Simulation summary

| formula | symmetry | case | theory | remark | result | observed |
|---|---|---|---|---|---|---|
| Na2SrBiF | No. 123 | - | evGW0@r2SCAN | - | theoretical band gap 1.4 eV | - |
| W3Fe5 | P4/mmm | at 4.5 GPa | PBEsol+DMFT | - | largest lasting moment of a d shell in the paramagnet 1.456 μB; largest instantaneous moment of a d shell 2.142 μB | - |
| CdAl2GeN4 | No. 121 | - | HSE06 | doubtful | hole mass (harmonic mean over directions) 2.101 m_e | - |
| PbSi3Ge4 | No. 160 | -2.25% biaxial strain parallel to (0001) | HSE06 | - | volume 23 Å³ per atom | - |
| AuCrSe2 | No. 160 | - | HSE06 | without LO-TO splitting | top optical phonon 296 cm⁻¹ | - |
| SrPdAs | No. 194 | - | LDA | - | theoretical band gap 0.0 eV | - |
| AgHg2AlSe3S | Cm | - | PBEsol | without LO-TO splitting | top optical phonon 397 cm⁻¹ | - |
| Tl2PdHgBr6 | No. 12 | in the unit cell of Tl2PdHgCl6 | HSE06 | - | theoretical smallest direct gap 2.133 eV | - |
| BaAsH | No. 11 | - | PBEsol+SOC | - | energy of formation -0.7 eV per atom | - |
| Mg2Hg3Zn3S8 | P3m1 | - | r2SCAN | - | lattice constant a 3.987 Å; lattice constant c 26.36 Å; density 5.048 g/cm³; mean distance to the nearest neighbour 2.420 Å | - |
| TiNiIrSn | No. 119 | - | r2SCAN | doubtful: the average over energy may be far from the value at the Fermi level itself, and can even change the other way | density of states within about 0.2 eV of the Fermi level 0.160 states/eV per atom; mean Fermi velocity 2.725 10⁵ m/s; spin polarisation near the Fermi level -13.06 % | - |
| Ti2RhPtGa2 | P-6m2 | +2.4% biaxial strain in the (0001) plane | HSE06 | without LO-TO splitting | top optical phonon 310 cm⁻¹ | - |
| Pd2PtAl | No. 123 | - | PBEsol | - | density of states within about 0.2 eV of the Fermi level 0.456 states/eV per atom; mean Fermi velocity 6.891 10⁵ m/s; shear modulus (Hill average) 66.40 GPa; Young's modulus (Hill average) 180.1 GPa; elastic constant C11 296.1 GPa; elastic constant C12 138.3 GPa | - |
| Li2GaScO4 | No. 82 | - | HSEsol | doubtful | hole mass (harmonic mean over directions) 6.527 m_e | - |
| Pb4ZnS5 | No. 119 | - | PBEsol | - | mean electron mass 0.56 electron masses | - |
| LaZn4Si3 | No. 123 | - | PBEsol | - | bulk modulus 90 GPa | - |
| GeSi5 | I-4m2 | -3% uniaxial strain along [110] | r2SCAN | - | energy relative to the unstrained cell 7.484 meV/atom; uniaxial stress, positive in tension -3.788 GPa | - |
| Bi2Te3 | Pnma | - | optB86b-vdW | doubtful: it includes the strain energy of another functional's geometry | energy of formation -0.2 eV per atom | Bi2Te3 (R-3m): formation enthalpy = -77.4 kJ/mol (298 K) |
| Ti4GaC2As | No. 187 | - | PET-OMAD-S (machine-learned potential) | - | elastic constant C44 121.5 GPa; Poisson's ratio (Hill average) 0.234; longitudinal speed of sound in a polycrystal 6.962 km/s; transverse speed of sound in a polycrystal 4.104 km/s; elastic Debye temperature 573.8 K | - |
| Sc4IrAu | P4/mmm | - | r2SCAN | doubtful | lowest optical phonon at the zone centre (negative if imaginary) 50.82 cm⁻¹ | - |
| CaVZnF6 | No. 149 | in the unit cell of SrVZnF6 | MACE-MPA-0+D3(BJ) (machine-learned potential) | without LO-TO splitting | top optical phonon 387 cm⁻¹ | - |
| hexagonal CdS | - | uniaxial strain ε = +2% along [0001] | B3PW91 | - | theoretical smallest direct gap 2.445 eV | unstrained CdS (P63mc): band gap = 2.42 eV (bulk) |
| In4TeSe2S | No. 8 | -1.5% biaxial strain parallel to (100) | rVV10 | - | lowest optical phonon at the zone centre (negative if imaginary) 37.10 cm⁻¹ | - |
| Fe6SnGe | No. 123 | - | LDA (VWN) | - | net moment 1.6 μB per atom | - |
| Ba2Lu2Ag2SeS5 | No. 8 | - | TM | - | hole mass (harmonic mean over directions) 0.537 m_e | - |
| In2SnPb | No. 119 | uniaxial strain ε = -1% along [010] | r2SCAN | - | lowest optical phonon at the zone centre (negative if imaginary) 44.75 cm⁻¹ | - |
| LaCd5 | No. 191 | - | LDA | - | energy of formation -0.3 eV per atom | - |
| 10H-ZnS | - | +1.5% biaxial strain parallel to (11-20) | PBEsol | - | lowest optical phonon at the zone centre (negative if imaginary) 27.07 cm⁻¹; mean electronic relative permittivity 6.098; long-wavelength refractive index (mean over directions) 2.469 | unstrained ZnS (phase not stated): electronic permittivity = 5.13 (single crystal, square of refractive index extrapolated to long wavelength, prism refraction), refractive index = 2.35 (nominal, over 0.4-20 um) |
| YSc2InN4 | No. 139 | - | HSE06 | - | theoretical band gap 1.6 eV | - |
| Al4PSb3 | No. 121 | - | DD-RSH-CAM | - | theoretical band gap 1.7 eV | - |
| Sn2PbSi | No. 122 | - | SevenNet-l3i5 (machine-learned potential) | - | volume 34 Å³ per atom | - |
| Ta2WNi | P4/mmm | - | HSEsol | - | density of states within about 0.2 eV of the Fermi level 0.594 states/eV per atom; mean Fermi velocity 4.056 10⁵ m/s | - |